DFT results

At the r2SCAN+rVV10 level, 1L-PtTeS/1L-GaS shows a binding energy Eb of 13.80 meV Å⁻², a vertical distance between the layers of 3.334 Å and an interfacial dipole shift of 0.188 eV.
At the r2SCAN+rVV10 level, P-6m2 WC(10-10) on P-3m1 Rb2PtC2(10-10) shows a shortest interatomic distance across the interface of 3.02 Å and an interface dipole (ID) of 3.53 eV.
At the DFT (r2SCAN) level, amorphous B0.7Si0.3ON0.43 in contact with Si (remark: a learned potential made the glass; this method failed its lab check) shows a gate insulator density ρ_ins of 1.883 g cm⁻³ and an insulator's high-frequency relative permittivity ε∞ of 2.340.
According to r2SCAN with HSE06 band edges, the interface between Sn3Pt and amorphous ZrO2 (remark: a learned potential made the glass; doubtful) has a hole barrier height of 3.653 eV.
At the HSE06 with spin–orbit coupling level, the InSb–InAs0.1875Sb0.8125 heterointerface on InSb(001) (remark: a layer has next to no gap) shows a CBM of InAs0.1875Sb0.8125 relative to InSb of -0.225 eV, a VBM of InSb relative to InAs0.1875Sb0.8125 of 0.018 eV, a theoretical energy gap of InSb of 0.077 eV and a theoretical energy gap of InAs0.1875Sb0.8125 of -0.130 eV.
According to r2SCAN+rVV10, the Ir(111)/Ga2O3(11−20) (corundum type) interface (remark: this method failed a lab check: a work of adhesion's change between two substrates) has a work of separation of 1.84 J/m2, a min(W_sep, 2γ_metal) of 1.84 J/m2 and an equilibrium contact angle of 112 degrees.
At the HSE06 with spin–orbit coupling level, AlAs0.6875Sb0.3125/InP on InP(001) shows a CBM of InP relative to AlAs0.6875Sb0.3125 of -0.499 eV, a VBM of AlAs0.6875Sb0.3125 relative to InP of 0.361 eV, a theoretical energy gap of AlAs0.6875Sb0.3125 of 1.523 eV and a theoretical energy gap of InP of 1.384 eV.
At the r2SCAN+rVV10 level, the Fd-3m TiW(100) [bcc (100)]/P42/mnm TiO2(100) interface (remark: this method failed a lab check: work of separation) shows a work of separation of 2.28 J/m2.